Computed values

hybrid DFT (HSE06) predicts that nitrogen substituting for oxygen together with added fluorine near the amorphous Al2O3/amorphous InGaZnO4 interface (6.5 Å into the amorphous InGaZnO4 from interface 1) (remark: one site in one model; a metastable level; the glass itself may hold the carrier; includes a wider rearrangement of the stack; an unsure charge correction; its depth differs with its charge; this method missed its lab check) has a (+6/+5) charge transition level above the a-InGaZnO4 VBM of 2.28 eV and a (+5/+4) charge transition level above the a-InGaZnO4 VBM of 0.89 eV.

DD-r2SCAN predicts that N on O's site in anatase TiO2 [I41/amd] (net spin 1 μB at charge +2 and 0 μB at charge +1, in a metastable form at charge +1) (remark: one charge is never the lowest (negative U); it has rearranged away from the named sites; a lower electronic state was found; such values missed their lab check) has a Franck–Condon relaxation energy in charge state +2 after a vertical transition from charge state +1 of 1.39 eV and a Franck–Condon relaxation energy in charge state +1 after a vertical transition from charge state +2 of 1.29 eV.

rev-vdW-DF2 gives the band of the Ru-O stretch of OH bonded to Ru (one mode per cell) at the reacting site after the step O-Ru(C5H5)* + H2O → O-Ru(OH)* + CpH (earlier: RuCp2 binds at O-H and loses Cp as CpH) on (101) surface of α-cristobalite SiO2 with 4.9 Q³ silanols/nm² (1.6 nm² cell) (remark: such values missed their lab check in r2SCAN+rVV10; the product may have lower forms; less sure, as it couples to atoms that were held) a harmonic wavenumber of 593 cm^-1.

PBE0-D3(BJ) gives the gas-phase reaction Al(iPr-amd)Cl2 → Al(CH3)Cl2 + CH3CH(CH3)NCNCH(CH3)CH3 (iPr-amd: N,N'-diisopropylacetamidinate) (remark: the same calculation in ωB97M-V missed its lab check on main-group barriers; the saddle lies below the separated products; a bond opens before this saddle, over an unknown barrier) a ΔS‡(298 K, 1 bar), single step of 12 J/(mol K).

r2SCAN+rVV10 predicts that the band of the bend of OH bonded to two Hf (the highest in wavenumber of 3 such; 4 modes per cell) on (001) facet of monoclinic HfO2 hydroxylated to 7.6 bridging OH sites per nm² (1.1 nm² cell) (remark: not checked against measurements) has an IIR per cell (E ⊥ surface) of 4.1 km/mol.

HSE06//r2SCAN+rVV10 predicts that the removal of one surface atom as SiH4(g) on H-passivated Si(111) slab, one H per top Si atom, with 3.5 H per square nanometre adsorbed on it (1.15 nm² cell) (remark: not checked against measurements; a rebuilt layer, which a real surface needn't reach; an upper bound) has a minimum removal energy over the sites sampled, any ligands coming from the surface of 1.92 eV.

RPBE//r2SCAN+rVV10 gives the reaction Cl(g) → Cl(surface) on Cl/4H-SiC(11-20) at 11.2 Cl per nm², starting from the bare surface (1.07 nm² cell) (remark: r2SCAN+rVV10 missed its lab check on metals; a rebuilt layer, which a real surface needn't reach) an average ΔE of reaction over the coverage range from zero to the present coverage of -2.87 eV.

DFT (r2SCAN) predicts that Te on As's site next to Zn on Ga's site in CuAu-I ordered InGaAs2 [P-4m2] (In and Ga in alternate (001) planes (the real alloy is mostly random), charge 0) (remark: such values missed their lab check; one k-point can split like atoms by about 0.3 eV) has an initial-state As 3d core-level binding-energy shift relative to the perfect crystal, averaged over 2 atoms 3.0 Å from the defect center of -0.26 eV, an initial-state As 3d core-level shift ΔEB with respect to the perfect crystal for the atom at 3.2 Å from the defect centre of -0.27 eV and an initial-state As 3d core-level binding-energy shift relative to the perfect crystal, averaged over 2 atoms 4.3 Å from the defect center of 0.06 eV.

DFT-PBEsol predicts that the band of the wag of CH2 bonded to C and Zn (mixed with the rock of CH3 bonded to C; one mode per cell) at the reacting site before the step O-H* + O-ZnEt* → (O)2Zn* + C2H6 (earlier: ZnEt2 binds at O-H and loses Et as C2H6) on amorphous InGaZnO4 with 6.9 OH per nm² (1.2 nm² cell) (remark: such values missed their lab check in r2SCAN+rVV10; one small patch, and a learned potential made the glass) has a harmonic wavenumber of 1142 cm^-1.

transition-state theory with Eckart tunneling on r2SCAN-D4//ωB97X-D3(BJ) predicts that the gas-phase protolysis RuCl4 + (CH3)3CNH2 → Ru((CH3)3CNH)Cl3 + HCl (remark: the same calculation in ωB97M-V missed its lab check on rates; a ground state's spin is unsure) has a log10(k∞/cm³ molecule⁻¹ s⁻¹) at 100 °C of -18.7, a log10(k∞/cm³ molecule⁻¹ s⁻¹) at 200 °C of -17.9, a log10(k∞/cm³ molecule⁻¹ s⁻¹) at 300 °C of -17.3 and a log10(k∞/cm³ molecule⁻¹ s⁻¹) at 400 °C of -16.9.

CCSD(T)//ωB97X-D3(BJ) gives the gas-phase dissociative electron attachment e⁻ + Y(iPr)Cl2 → Y(iPr)Cl⁻ (rearranged) + Cl (remark: not checked against measurements) a thermochemical threshold at 0 K of 4.18 eV.

r2SCAN+rVV10 on r2SCAN geometries gives (100) cleavage with Ir replacing Mo atoms at the fracture plane in molybdenum (Mo) [Im-3m] (2.52 Ir per nm² or 1 per 4 primitive cells of the plane, neutral cell, cut between atomic planes 1.58 Å apart) (remark: not checked against measurements; r2SCAN probably overstates the clean faces' magnetism) a relaxed work of separation W_sep (both surfaces combined) of 6.87 J m-2.

transition-state theory on RPBE with r2SCAN+rVV10's prefactor predicts that the In monomer at an A step (square microfacet) on Ag(111) (remark: the same calculation in r2SCAN+rVV10 missed its lab check on barriers; only a scale, as the barrier is under 3 kT) has a per-path rate constant for adatom hopping on the terrace at 25 °C of 3e+11 s⁻¹, a per-path rate constant for adatom hopping on the terrace at 100 °C of 3.7e+11 s⁻¹, a per-path rate constant for adatom hopping on the terrace at 250 °C of 4.8e+11 s⁻¹ and a per-path rate constant for adatom hopping on the terrace at 400 °C of 5.6e+11 s⁻¹.

RPBE//rev-vdW-DF2 predicts that Al(CH3)2Cl* scission to Al(CH3)2* + Cl* on Al-terminated Al3Ti (110) precovered by 10.0 Cl nm⁻² (1.4 nm² cell) (remark: the surface itself rearranges; the layer rearranges into a lower form than its reference; an adsorbed state may be short-lived; counts from the reactant's rearranged layer; may include a further rebuilding of the surface; the reactant is unbound in this method, so this means little) has a forward activation barrier from the adsorbed reactant of 0.07 eV.

PBEsol on HSE06 geometries predicts that the vacancy–P complex (V_In–P_In) in indium phosphide (InP) (charge 0, spin 1/2, about Cs symmetry, nucleus: P with 3 In at 2.55 to 2.56 Å, with the most spin) (remark: a lower, rearranged state exists) has a Voronoi atomic spin population ρ of 0.578 electrons.

HSE06 on r2SCAN+rVV10 geometries gives Be/Ge co-doped zinc-blende AlN (16.7% Be and 16.7% Ge, as fractions of cation sites) (stress-free, one quasi-random Al32Be8Ge8N48 cell) (remark: not checked against measurements) a VBM relative to wurtzite, aligned at the anions of -0.36 eV and a conduction-band offset relative to the wurtzite phase, aligned at the anions of -0.60 eV.

HSEsol predicts that Sr on La's site in rhombohedral LaAlO3 [R-3c] (in its lowest form at each charge) (remark: rough, as the host's stress is far from linear; the supercell may bias an open shell's anisotropy; not checked against measurements) has a lowest principal elastic dipole moment at charge 0 (positive sign: defect expands the lattice) of -3.8 eV, a P2 (q = 0), elastic dipole tensor eigenvalue with P1 ≤ P2 ≤ P3 (positive for expansion) of 2.2 eV and a largest principal value of the elastic dipole tensor in charge state 0 (positive for lattice expansion) of 2.6 eV.

r2SCAN+rVV10 gives the reaction Sc(NH2)* + 2 F* → Sc vacancy + ScF2(NH2)(g) at a top Sc atom (originally bonded to 5 F) on 5-fold site on the ScF3(100) surface (1.62 nm² cell) (remark: not checked against measurements; includes a rearrangement of the surface; the vacancy's form may be peculiar to r2SCAN+rVV10) an energy required for desorption of the etch product of 5.68 eV.

rev-vdW-DF2 predicts that an ordered monolayer of the carboxylic acid C7H6O2 (R-COOH → RCOO* + H*, R = phenyl, H* on a surface anion) on bare (001)-oriented monoclinic ZrO2 surface (remark: not checked against measurements; the surface may rebuild to a lower form; a small difference, which magnifies errors; at one density or more, includes a rearrangement of the surface) has a ΔE per added molecule (2.48 → 3.73 molecules/nm², ΔE < 0 favorable) of -2.3 eV.

DFT (r2SCAN) predicts that an O vacancy near the interface of HfO2 on GaAs(110) (5.4 Å into the amorphous HfO2 from interface 1, the upper (110) face of GaAs against HfO2, at a site bonded to 3 Hf, Fermi level at the VBM of GaAs, against O2 molecules) (remark: one site in one model; not checked against measurements) has a formation energy (q = +1) of 5.93 eV and a formation energy (q = 0) of 6.76 eV.

DFT (r2SCAN) predicts that an O atom (neighbours Zn at 1.95 Å (which has 4 O), Zn at 1.99 Å (4 O), In at 2.14 Å (5 O), In at 2.52 Å (6 O); 3.9 Å from the defect) at an O vacancy (charge +2; the missing O was bonded to 4 In; nearest metals In at 2.3 Å, In at 2.4 Å, In at 2.5 Å, In at 2.8 Å and Zn at 3.4 Å) in amorphous In-Zn oxide (In:Zn = 2:1) (remark: such values missed their lab check; a learned potential made the glass; the sign means little, as η is near 1) has an oxygen-17 quadrupolar coupling C_Q of 1.38 MHz and a ηQ of 0.93.

r2SCAN+rVV10//rev-vdW-DF2 gives the decomposition of Si2H6* to SiH3SiH2* + H* over silicon-terminated Mo3Si(110) with preadsorbed chlorine (8.9 atoms/nm²) (1.35 nm² cell) (remark: not checked against measurements; an adsorbed state may be short-lived; the layer rearranges into a higher form than its reference, and a lower one may exist) an energy of reaction with all species adsorbed separately of 0.51 eV.

G0W0@ωB97X-D3(BJ)//ωB97X-D3(BJ) gives gaseous V(NtBu)H3 (name: (tert-butylimido)trihydridovanadium) (remark: not checked against measurements) a BE of occupied level 13 (levels counted from the highest, degeneracies grouped) of 27.2 eV.

harmonic transition-state theory on r2SCAN+rVV10//rev-vdW-DF2 predicts that the reaction Ru(cymene)(tmm)* → Ru(CH2C(CH)CH2)(cymene)* + H* on Ru(0001) precovered with 7.5 CO per nm² (1.59 nm² cell, cymene: p-cymene, tmm: trimethylenemethane) (remark: the same calculation in rev-vdW-DF2 missed its lab check on clean surfaces' barriers; a lower path may have been missed; any barrier to entering the layer is left out; may be too fast, as any rise to the separated fragments isn't counted) has a log10(sr) at 300 °C, with sr the reactive sticking coefficient without blocking by the layer of 0.0.

transition-state theory with Eckart tunneling on ωB97M-V//ωB97X-D3(BJ) predicts that the gas-phase abstraction reaction of SiH(CH3)3 with CF3 to give SiH(CH2)(CH3)2 and CHF3 has a log10(k∞/cm³ molecule⁻¹ s⁻¹) at 100 °C of -17.8, a log10(k∞/cm³ molecule⁻¹ s⁻¹) at 200 °C of -17.1, a log10(k∞/cm³ molecule⁻¹ s⁻¹) at 300 °C of -16.6 and a log10(k∞/cm³ molecule⁻¹ s⁻¹) at 400 °C of -16.2.

harmonic transition-state theory on rev-vdW-DF2 predicts that the reaction HCOOH* → HCO* + OH* on Rh(111) precovered with 2.5 Me-amd per nm² (1.57 nm² cell, Me-amd: N,N'-dimethylacetamidinate) (remark: this method missed its lab check on clean surfaces' barriers; the barrier may be too high, as the path starts above the reactants' lowest state) has a log10 of the forward rate constant in s⁻¹ at 200 °C of 5.6, a log10 of the forward rate constant in s⁻¹ at 300 °C of 6.5, a log10 of the forward rate constant in s⁻¹ at 400 °C of 7.2 and a log10 kb (s⁻¹ per site, unit coverages) at 300 °C of 7.1.

rev-vdW-DF2 predicts that gaseous Sn(C16H36N3O)2 (C16H36N3O has SMILES CC(C)(C)NCC([O-])(CNC(C)(C)C)CNC(C)(C)C) (from the crystal with space group P21/c, 4 formula units per primitive cell) has a total dipole moment of 0.83 D, an average Sn–O bond length of 2.111 Å and an average Sn–N bond length of 2.504 Å.

PBEsol on HSE06 geometries gives the Zn–C complex (Zn_Al–C_N) in aluminum nitride (AlN) (charge -1, spin 1/2, about C3v symmetry, nucleus: N with 3 Al at 1.85 to 1.86 Å and 1 Zn at 2.00 Å, 3.3 Å from the atom with the most spin, mean of 3 alike) an a_iso(¹⁴N) of 3.79 MHz, a ¹⁴N anisotropic hyperfine constant b (A∥ = a + 2b) of 2.58 MHz, an e²Qq/h (¹⁴N) of 0.71 MHz and a Voronoi atomic spin population ρ of 0.050 electrons.

r2SCAN ΔSCF on r2SCAN+rVV10 geometries gives a Cl atom (in Cl3W; bonded to W) of the adsorbed product of the step WCl4* → WCl3* + Cl* (earlier: WCl5 dissociates at its bond to Cl) on clean Ir(111) (coverage 0.98 per nm²) (remark: not checked against measurements; the product may have lower forms; a charge-transfer final state, so the main line may lie higher) a ΔBE(Cl 2p3/2) vs. Cl bonded to H in HCl(g) (adsorbate-free surface work function Φ added) of -4.11 eV and an electronic relaxation part of the work-function-corrected chlorine 2p3/2 XPS shift vs. Cl attached to H in HCl vapour (Φ of the adsorbate-free surface added) of -3.72 eV.

ωB97X-D3(BJ) gives the gas-phase ligand exchange Ti(N(CH3)2)3Cp + Si2H6 → TiH(N(CH3)2)2Cp + CH3N(CH3)SiH2SiH3 an entropy of reaction at 298 K and 1 bar of 25.7 J/(mol K) and a zero-point vibrational energy contribution to the heat of reaction of 1.2 kJ mol⁻¹.

HSE06-D3(BJ)//r2SCAN+rVV10 predicts that the etch step (*Ge)2(*GeH)Ge(OH) + HBr(g) → (*Ge)2GeBr(OH) + *GeH2 (HBr breaking the Ge-Ge dimer bond) on (OH + H)/Ge(100)-(2×1) (one pair on each dimer, every OH on the same side of the row) (at the Ge that starts bonded to O at 1.80, Ge at 2.44, Ge at 2.45 and Ge at 2.51 Å, whose 2.51 Å bond breaks, 1.28 nm² cell) (remark: its k-points omit Γ, so the gap may be too wide) has a theoretical band gap of the thin slab before the reaction step, including surface states of 1.77 eV, a pre-reaction highest occupied energy level of the slab with respect to vacuum of -5.32 eV, a vacuum-aligned LUMO level of the starting slab of -3.55 eV, a theoretical band gap of the thin slab at the transition state, including surface states of 1.70 eV and a theoretical thin-slab band gap including surface states with the products adsorbed of 1.85 eV.

DD-r2SCAN gives the La–B complex (La_Hf–B_Si) in hafnium silicate (HfSiO4) [I41/amd] (in its lowest form at each charge) (remark: not checked against measurements) a (−1/0) acceptor level above the valence band of 2.20 eV, a rate of change with pressure of ET − EV for the (0/-1) level of -7 meV/GPa and a pressure derivative of the (0/-1) level depth below the conduction-band minimum of 31 meV/GPa.